{"compound": "tetragonal ZrTiCu", "space_group": "P4/nmm, no. 129", "system": "(1 0 0) surface, 4.6 Å thick", "method": "PBEsol", "density of states within about 0.2 eV of the Fermi level [states/eV per atom]": 1.430}
{"compound": "monoclinic CsTaAs2O8", "space_group": "C2/m, no. 12", "method": "r²SCAN", "volume [Å³ per atom]": 17.9}
{"compound": "GdVO4", "space_group": "I41/a", "system": "(001) surface, 11.3 Å film", "method": "HSE06", "magnetic moment [μB per atom]": 1.17}
{"compound": "CaSb", "space_group": "P63/mmc", "method": "BEEF-vdW", "reflectance at 589 nm [%]": 19.19, "refractive index at 193 nm": 0.924, "extinction coefficient at 193 nm": 2.144}
{"compound": "tetragonal Sr8BiSb5", "space_group": "I-4, no. 82", "system": "neutral bismuth on the antimony site (site 1 of 2), 28-atom cell, μ_i = μ_i(pure element)", "method": "HSE06", "remark": "doubtful: it includes the strain energy of another functional's geometry", "formation energy [eV]": 0.28}
{"compound": "orthorhombic Hf5ZrGa2O2", "space_group": "Amm2, no. 38", "method": "HSEsol+SOC", "calculated band gap [eV]": 0.00}
{"compound": "orthorhombic Ca7Sn2GeN2", "space_group": "Cmmm, no. 65", "system": "neutral calcium vacancy defect (site 2 of 4), simulation box of 24 atoms", "method": "MS1", "density of states within about 0.4 eV of the Fermi level [states/eV per atom]": 0.335}
{"compound": "tetragonal WO3", "space_group": "P4/ncc, no. 130", "system": "(1 0 1) surface, 6.6 Å thick", "method": "LDA", "ionization energy [eV]": 8.68}
{"compound": "orthorhombic Ta2WCo5", "space_group": "Pmmm, no. 47", "method": "r²SCAN", "volume [Å³ per atom]": 12.6}
{"compound": "orthorhombic Rb2RhCo2S4", "space_group": "Fmmm, no. 69", "system": "(1 1 0) surface, 9.8 Å thick", "method": "r²SCAN", "magnetic moment [μB per atom]": 0.44}
{"compound": "cubic Rb3RhH6", "space_group": "Fm-3m, no. 225", "system": "(1 1 0) surface, 9.1 Å thick", "method": "r²SCAN", "electron affinity [eV]": 1.49}
{"compound": "Ir4Rh2Co2Al7Ga", "space_group": "R-3m", "system": "far pair", "method": "HSE06", "remark": "doubtful: it includes the strain energy of another functional's geometry", "interaction energy of the pair (negative for attraction) [eV]": 0.006}
{"compound": "trigonal UV2O6", "space_group": "P-31m, no. 162", "system": "(11-20) surface, 9.9 Å thick", "method": "PBEsol", "surface energy [J/m²]": 1.12}
{"compound": "monoclinic Sn4Ge2S3Te3", "space_group": "Pm, no. 6", "system": "bismuth-for-tellurium substitution (next to 6 Sn), 1/6 substitution", "method": "r2SCAN+SOC", "substitution energy [eV]": 1.01}
{"compound": "LaYInGa", "space_group": "F-43m", "system": "(110) surface, 7.9 Å film", "method": "optB88-vdW", "work function [eV]": 3.71}
{"compound": "orthorhombic TlCdSb", "space_group": "Pnma, no. 62", "system": "(0 1 0) surface, 4.9 Å thick", "method": "PBEsol", "calculated band gap [eV]": 0.24}
{"compound": "TlMnSbI6", "space_group": "P312", "system": "neutral Li interstitial, 27-atom cell", "method": "r²SCAN", "largest shift of a host atom [Å]": 0.245}
{"compound": "monoclinic Cd4HgZn2S7", "space_group": "Cm, no. 8", "system": "antimony-for-sulfur substitution (site 3 of 7), 1/21 substitution", "method": "r2SCAN+D3(BJ)", "net spin moment of the cell [μB]": 1, "largest spin moment on one atom [μB]": 0.265}
{"compound": "tetragonal NbMoN", "space_group": "P4/nmm, no. 129", "system": "(1 1 0) surface, 8.7 Å thick", "method": "PBEsol", "density of states within about 0.2 eV of the Fermi level [states/eV per atom]": 0.488}
{"compound": "orthorhombic NiCu2Ru6", "space_group": "Immm, no. 71", "method": "r²SCAN", "formation energy [eV per atom]": 0.14}
{"compound": "trigonal AlBNP", "space_group": "P3m1, no. 156", "system": "(11-20) surface, 6.3 Å thick", "method": "WC", "remark": "doubtful: it includes the strain energy of another functional's geometry", "surface energy [J/m²]": 1.42}
{"compound": "cubic NbWMo2", "space_group": "F-43m, no. 216", "method": "r²SCAN", "volume [Å³ per atom]": 16.2}
{"compound": "orthorhombic Sc8C4Sb2AsP", "space_group": "Imm2, no. 44", "method": "PBEsol", "mean distance from P to its 6 nearest neighbours [Å]": 2.723}
{"compound": "orthorhombic Ti3FeN", "space_group": "Cmcm, no. 63", "method": "PET-OMat-S (machine-learned potential)", "lowest optical phonon at the zone centre (negative if imaginary) [cm⁻¹]": 128.7}